the reaction SiH2F2* → SiH2F* + F* on Si-terminated C49-TiSi2(021) (axes a < c < b) | harmonic transition-state theory on rev-vdW-DF2 (remark: this method missed its lab check on barriers) | log10 kf(200 °C) in s⁻¹: 5.3 | log10 kf(300 °C) in s⁻¹: 6.4 | log10 kf(400 °C) in s⁻¹: 7.2 | log10 of the site-normalized backward rate constant in s⁻¹ at unit coverages, 300 °C: 1.5 | log10 of the reaction probability per incident gas molecule at 300 °C: -7.9
the reaction CH2C(C)CH2* → CH2CCH2* + C* on Al-terminated θ-CuAl2(001) | harmonic transition-state theory on r2SCAN+rVV10//rev-vdW-DF2 (remark: the same calculation in rev-vdW-DF2 missed its lab check on barriers; the surface itself rearranges; the saddle has no imaginary mode on a rigid slab; a much lower path may exist) | log10 kf(200 °C) in s⁻¹: -6.3 | log10 kf(300 °C) in s⁻¹: -2.9 | log10 kf(400 °C) in s⁻¹: -0.5